{"formula": "thorium diarsenide", "sg": "Pnma", "xc": "r2SCAN", "interband ε_2 at 3 eV": 17, "interband ε_2 at 5 eV": 10}